First-principles data

Sc4Rh7P6 (space group Im-3m)
functional: r²SCAN
absorption of a small sphere in water (400 to 700 nm): 12 μm²/μm³
absorption of a small sphere in water (700 to 1350 nm): 4.2 μm²/μm³

Mg4CuGa intermetallic (space group C2/c, no. 15)
functional: r²SCAN
absorption of a small sphere in water (400 to 700 nm): 8.9 μm²/μm³
absorption of a small sphere in water (700 to 1350 nm): 2.4 μm²/μm³

V4GeSiN2 (space group P-6m2, no. 187)
functional: r²SCAN
absorption of a small sphere in water (400 to 700 nm): 18 μm²/μm³
absorption of a small sphere in water (700 to 1350 nm): 3.8 μm²/μm³

Sc3NS2 (space group P-3m1, no. 164)
functional: r²SCAN
absorption of a small sphere in water (400 to 700 nm): 29 μm²/μm³
absorption of a small sphere in water (700 to 1350 nm): 15 μm²/μm³

calcium gallium antimonide (CaGa2Sb2) (space group R-3m, no. 166)
functional: r2SCAN+rVV10
absorption of a small sphere in water (400 to 700 nm): 6.9 μm²/μm³
absorption of a small sphere in water (700 to 1350 nm): 1.1 μm²/μm³

calcium palladium silicide (Ca3Pd4Si2) (space group C2/m, no. 12)
functional: r²SCAN
absorption of a small sphere in water (400 to 700 nm): 31 μm²/μm³
absorption of a small sphere in water (700 to 1350 nm): 3.8 μm²/μm³

RhIrZn4Si2 (space group P-6m2)
functional: r²SCAN
absorption of a small sphere in water (400 to 700 nm): 12 μm²/μm³
absorption of a small sphere in water (700 to 1350 nm): 5.9 μm²/μm³

TiNbNi6 (space group P-6m2)
functional: r²SCAN
absorption of a small sphere in water (400 to 700 nm): 7.2 μm²/μm³
absorption of a small sphere in water (700 to 1350 nm): 2.2 μm²/μm³

Li5Sn2 intermetallic (space group R-3m, no. 166)
functional: r²SCAN
absorption of a small sphere in water (400 to 700 nm): 10 μm²/μm³
absorption of a small sphere in water (700 to 1350 nm): 13 μm²/μm³

La3ZrIn12 intermetallic (space group P4/mmm, no. 123)
functional: r²SCAN
absorption of a small sphere in water (400 to 700 nm): 16 μm²/μm³
absorption of a small sphere in water (700 to 1350 nm): 3.9 μm²/μm³

TiPd6Zn5 (space group P2/m)
functional: r²SCAN
absorption of a small sphere in water (400 to 700 nm): 15 μm²/μm³
absorption of a small sphere in water (700 to 1350 nm): 4.4 μm²/μm³

lanthanum nickel nitride (LaNiN3) (space group Cmmm, no. 65)
functional: r²SCAN
absorption of a small sphere in water (400 to 700 nm): 20 μm²/μm³
absorption of a small sphere in water (700 to 1350 nm): 8.3 μm²/μm³

Er2Os3Ga10 intermetallic (space group P4/mbm, no. 127)
functional: r²SCAN
absorption of a small sphere in water (400 to 700 nm): 8.6 μm²/μm³
absorption of a small sphere in water (700 to 1350 nm): 4.0 μm²/μm³

La4SiAs2Se (space group P2/m)
functional: r2SCAN+rVV10
absorption of a small sphere in water (400 to 700 nm): 13 μm²/μm³
absorption of a small sphere in water (700 to 1350 nm): 7.6 μm²/μm³

ZnGa9Al2 (space group P4/mmm)
functional: r²SCAN
absorption of a small sphere in water (400 to 700 nm): 2.2 μm²/μm³
absorption of a small sphere in water (700 to 1350 nm): 0.53 μm²/μm³

CoIr intermetallic (space group Pmmn, no. 59)
functional: r²SCAN
absorption of a small sphere in water (400 to 700 nm): 8.5 μm²/μm³
absorption of a small sphere in water (700 to 1350 nm): 2.7 μm²/μm³

NpAs2 (space group P4/nmm)
functional: r²SCAN
absorption of a small sphere in water (400 to 700 nm): 16 μm²/μm³
absorption of a small sphere in water (700 to 1350 nm): 5.7 μm²/μm³

V3Ru3Pt2 intermetallic (space group Pmmm, no. 47)
functional: r²SCAN
absorption of a small sphere in water (400 to 700 nm): 7.0 μm²/μm³
absorption of a small sphere in water (700 to 1350 nm): 3.0 μm²/μm³

Zr2O (space group P312)
functional: r²SCAN
absorption of a small sphere in water (400 to 700 nm): 15 μm²/μm³
absorption of a small sphere in water (700 to 1350 nm): 4.2 μm²/μm³

lanthanum palladium silicide (LaPdSi3) (space group I4mm, no. 107)
functional: r²SCAN
absorption of a small sphere in water (400 to 700 nm): 12 μm²/μm³
absorption of a small sphere in water (700 to 1350 nm): 4.9 μm²/μm³

BaIr2Al2 (space group P4/nmm)
functional: r²SCAN
absorption of a small sphere in water (400 to 700 nm): 14 μm²/μm³
absorption of a small sphere in water (700 to 1350 nm): 5.3 μm²/μm³

HfRhGa4 intermetallic (space group Cmcm, no. 63)
functional: r²SCAN
absorption of a small sphere in water (400 to 700 nm): 11 μm²/μm³
absorption of a small sphere in water (700 to 1350 nm): 4.0 μm²/μm³

YGa6Al intermetallic (space group P4/mmm, no. 123)
functional: r²SCAN
absorption of a small sphere in water (400 to 700 nm): 5.6 μm²/μm³
absorption of a small sphere in water (700 to 1350 nm): 1.7 μm²/μm³

cerium rhodium carbide (CeRhC2) (space group P43, no. 78)
functional: r²SCAN
absorption of a small sphere in water (400 to 700 nm): 12 μm²/μm³
absorption of a small sphere in water (700 to 1350 nm): 2.7 μm²/μm³